With r²SCAN, we obtain for Zr2CoSi2 (space group C2/m) a volume of 16.0 Å³ per atom.
With r²SCAN, we obtain for Sr2InTaO6 (space group C2) a density of 6.97 g/cm³ and a cohesive energy of 6.04 eV/atom.
Calculations on TlLaTe2 (space group P4/mmm) with r²SCAN+rVV10 yield a net moment of 0.00 μB per atom.
With HSE, we obtain for Rb2NaVO4 (space group P-421m) a calculated least direct gap of 5.27 eV.
With r²SCAN, we obtain for MnNbO4 (space group C2/m) a largest atomic moment of 3.24 μB, a magnetisation of 0.00 T and a lead of parallel spins over the best other order of -4 meV per magnetic atom.
With r²SCAN+U, we obtain for CrGeO4 (space group I41/a) a lead of parallel spins over the best other order of 35 meV per magnetic atom.
With r²SCAN+rVV10, we obtain for hexagonal potassium bismuthide (space group P63/mmc) a net moment of 0.00 μB per atom.
Calculations on Cs3MnCl4 (space group R-3m) with r²SCAN+U yield an energy of formation of -1.87 eV per atom.
With r²SCAN, we obtain for Sr2ZnPN (space group P63/mmc) a calculated band gap of 1.21 eV.
Calculations on layered lithium niobite with GGA-PBE yield a bulk modulus of 154 GPa.
With r²SCAN, we obtain for CaLaMgH7 (space group I4mm) a density of 3.21 g/cm³, an energy above competing phases of 47 meV/atom and a cohesive energy of 2.92 eV/atom.
With GGA-PBE, we obtain for Ca3NiO4 (space group Pm-3m) a largest atomic moment of 1.40 μB, a magnetisation of 0.00 T and a lead of parallel spins over the best other order of -214 meV per magnetic atom.
With r²SCAN+rVV10, we obtain for Hg3O2Cl2 (space group P21/c) a shear modulus of 15 GPa and a Young's modulus of 42 GPa.
With HSE, we obtain for ordered BeBr0.5Cl1.5 (space group Pmn21) a calculated least direct gap of 7.12 eV, a density of 2.02 g/cm³ and an energy above competing phases of 13 meV/atom.
Calculations on NbTcO4 (space group C2/m) with r²SCAN yield an energy of formation of -2.23 eV per atom.
Calculations on neodymium oxysulfide (space group P-3m1) with HSE (remark: 4f levels left out) yield a calculated least direct gap of 4.49 eV.